First-principles data

According to r²SCAN, Sr$_2$Au$_3$Zn$_4$Al in P$\bar{4}$m2, #115 has a G of 20.4 GPa, a Young's modulus E of 55.8 GPa, a transverse contraction ratio of 0.37, a calculated density of 8.38 g/cm3, a hydrostatic bulk modulus of 69.2 GPa and a universal anisotropic index of 0.32. According to r²SCAN, Sr$_3$Al$_2$ZrO$_9$ in P$\bar{3}$m1, #164 has a G of 84.4 GPa, a Young's modulus E of 216 GPa, a transverse contraction ratio of 0.28, a calculated density of 5.09 g/cm3, a hydrostatic bulk modulus of 161 GPa and a universal anisotropic index of 0.03.